Calculations on the aqueous reaction H2O + SiF2(OH)(OSiH3) → SiH3(OH) + SiF2(OH)2 (undissociated molecules at 1 mol/L in pure water, no explicit solvent) with r2SCAN-D4/SMD//B3LYP-D4 (remark: checked against only a few measurements) yield a free energy of reaction ΔG_r (T = 25 °C) of 0.1 kJ mol⁻¹. Calculations on the formation of SnBr(OH)3 and Sn(OH)4 from HBr and Sn(OH)3(OSn(OH)3) in an aqueous medium (undissociated solutes at 1 mol L⁻¹ in pure water, no explicit solvent molecules) with DLPNO-CCSD(T)/CBS//B3LYP-D4 plus ωB97M-V/SMD solvation (remark: checked against only a few measurements) yield a free energy of reaction ΔG_r (T = 25 °C) of -73.4 kJ mol⁻¹. With r2SCAN-D4/SMD//B3LYP-D4, we obtain for the aq. reaction producing SiF3(OH) + SiF(OH)3 from H2O + SiF(OH)2(OSiF3) (undissociated solutes at 1 mol L⁻¹ in pure water, no explicit solvent molecules) (remark: checked against only a few measurements) a free energy of reaction ΔG_r (T = 25 °C) of -4.2 kJ mol⁻¹. Calculations on the aqueous reaction H3PO4 + Zn(OH)(OSn(OH)3)(H2O)2 → Zn(OH)(OP(O)(OH)2)(H2O)2 + Sn(OH)4 (undissociated solutes at 1 mol L⁻¹ in pure water, no explicit solvent molecules) with PBE0-D3(BJ)/SMD//B3LYP-D4 (remark: checked against only a few measurements) yield a free energy of reaction ΔG_r (T = 25 °C) of -74.3 kJ mol⁻¹. With ωB97M-V/C-PCM//B3LYP-D4, we obtain for the aq. reaction producing H2O + P(O)(OH)2(OGeH2SiH3) from H3PO4 + GeH2(OH)(SiH3) (undissociated solutes at 1 mol L⁻¹ in pure water, no explicit solvent molecules) (remark: checked against only a few measurements) a free energy of reaction ΔG_r (T = 25 °C) of -11.0 kJ mol⁻¹. With ωB97M-V/SMD//B3LYP-D4, we obtain for the aq. reaction producing Si(OH)(GeH3)3 + GeH4 from H2O + Si(GeH3)4 (undissociated solutes at 1 mol L⁻¹ in pure water, no explicit solvent molecules) (remark: checked against only a few measurements) a free energy of reaction ΔG_r (T = 25 °C) of -40.4 kJ mol⁻¹ and an electronic energy of reaction of -18.7 kJ mol⁻¹. With ωB97M-V/C-PCM//B3LYP-D4, we obtain for the aq. reaction producing SiH(OH)(GeH3)2 + GeH4 from H2O + SiH(GeH3)3 (undissociated solutes at 1 mol L⁻¹ in pure water, no explicit solvent molecules) (remark: checked against only a few measurements) a free energy of reaction ΔG_r (T = 25 °C) of -53.7 kJ mol⁻¹. With ωB97M-V/C-PCM//B3LYP-D4, we obtain for the aq. reaction producing H2O + GeH(OOH)(GeH3)2 from H2O2 + GeH(OH)(GeH3)2 (undissociated solutes at 1 mol L⁻¹ in pure water, no explicit solvent molecules) (remark: checked against only a few measurements) a free energy of reaction ΔG_r (T = 25 °C) of 5.8 kJ mol⁻¹. Calculations on the aq. reaction producing SbH2Br + GaBr(OH)2(H2O) from Br2 + Ga(OH)2(SbH2)(H2O) (undissociated solutes at 1 mol L⁻¹ in pure water, no explicit solvent molecules) with ωB97M-V/SMD//B3LYP-D4 (remark: checked against only a few measurements) yield a free energy of reaction ΔG_r (T = 25 °C) of -259.1 kJ mol⁻¹ and an electronic energy of reaction of -259.1 kJ mol⁻¹. With DLPNO-CCSD(T)/CBS//B3LYP-D4 plus ωB97M-V/SMD solvation, we obtain for the aq. reaction producing GeH3(NH2) + Ge(OH)4 from H2O + Ge(OH)3(NHGeH3) (undissociated solutes at 1 mol L⁻¹ in pure water, no explicit solvent molecules) (remark: checked against only a few measurements) a free energy of reaction ΔG_r (T = 25 °C) of -12.8 kJ mol⁻¹. With r2SCAN-D4/SMD//B3LYP-D4, we obtain for the formation of SiF4 and B(OH)3 from HF and SiF3(OB(OH)2) in an aqueous medium (undissociated solutes at 1 mol L⁻¹ in pure water, no explicit solvent molecules) (remark: ωB97M-V favors borates' fluorination far too much, to judge by measurements; the continuum hydrates HF too weakly) a free energy of reaction ΔG_r (T = 25 °C) of -29.8 kJ mol⁻¹. With ωB97M-V/SMD//B3LYP-D4, we obtain for the aqueous reaction H2SO4 + Zr(OH)3(OZr(OH)3) → Zr(OH)3(OS(O)2(OH)) + Zr(OH)4 (undissociated molecules at 1 mol/L in pure water, no explicit solvent) (remark: checked against only a few measurements) a free energy of reaction ΔG_r (T = 25 °C) of -33.4 kJ mol⁻¹ and an electronic energy of reaction of -26.9 kJ mol⁻¹.